| Formula | Space group | Case | Method | Result |
|---|---|---|---|---|
| ScPdGa | P-62m | (10-10) surface, 12.6 Å film | DFT-PBEsol | surface energy 1.78 J/m² |
| monoclinic PtAgO2(001) | #10 | film 19.5 angstroms in thickness | r²SCAN+SOC | work function 5.60 eV |
| tetragonal CuZn2Al | #139 | - | DFT-HSE06 | density of states within about 0.4 eV of the Fermi level 0.271 states/eV per atom |
| MgPt5Ag2 | I4/mmm | - | DFT-PBEsol | lowest optical phonon at the zone centre (negative if imaginary) 74.10 cm⁻¹ |
| Au2Ag12In5 | C2/m | - | PET-OMat-S (machine-learned potential) | shear modulus (Hill average) 14.26 GPa; Young's modulus (Hill average) 40.07 GPa; Poisson's ratio (Hill average) 0.405; longitudinal speed of sound in a polycrystal 2.995 km/s; transverse speed of sound in a polycrystal 1.198 km/s; elastic Debye temperature 149.1 K |
| tetragonal La2AuGa7 | #115 | Ag_Au, 1 of 4 replaced | DFT-r2SCAN | substitution energy 0.67 eV |
| rhombohedral HfZr2NbN4 | #166 | - | DFT-PBEsol | density of states within about 0.4 eV of the Fermi level 0.344 states/eV per atom |
| rhombohedral Sn3PtS7Te | #160 | Bi_Sn, 1 of 6 replaced | DFT-r2SCAN | calculated widest gap near the Fermi level 0.329 eV; calculated gap between filled and empty levels 0.000 eV |
| YPd2Sn | - | (110) film, t ≈ 7 Å, outermost Pd atoms replaced with Au | rev-vdW-DF2 | density of states within about 0.2 eV of the Fermi level 0.441 states/eV per atom |
| orthorhombic InAlS3 | #36 | sheet, 1-layer slab | HISS | electron affinity 4.17 eV |
| tetragonal LiSrBi(100) | #129 | film 12.0 angstroms in thickness | DFT-PBEsol | ionization energy 3.48 eV |
| monoclinic Ti3V2N4(001) | #12 | film 6.2 angstroms in thickness | DFT-PBEsol | surface energy 2.56 J/m² |